DFT results

formula  symmetry  functional  remark  enthalpy of formation [eV/atom]  measured
HgGa$_{4}$As$_{4}$Se  R3m  LDA  doubtful: it includes the strain energy of another functional's geometry  -0.3  -
Zr4CuPd3Al4  P2/m  PBEsol  -  -0.7  -
stannite Ag$_{2}$ZnSiS$_{4}$  -  optPBE-vdW  -  -0.6  -
PbZn$_{3}$Se$_{2}$STe  Cm  PBEsol  -  -0.5  -
TaMoRu₃Ir₃ intermetallic  P6̄m2  PBEsol  -  -0.4  -
AuAg$_{2}$Zn  I4/mmm  PET-OMAD-S (machine-learned potential)  -  -0.1  -
Pb5CdSe6  C2/m  optPBE-vdW  -  -0.6  -
ZrV$_{2}$CuN  P4/mmm  r2SCAN  -  -0.6  -
LaAlPAs  P-4m2  LDA  -  -0.5  -
GaS (gallium monosulfide)  Pnnm  PBEsol  -  -0.6  GaS (P63/mmc): formation enthalpy = -209.2 kJ/mol (298 K)
Y3PTe2  P-3m1  PET-OMat-S (machine-learned potential)  -  -1.5  -
MgZn4Te5  I-4m2  LDA  -  -0.5  -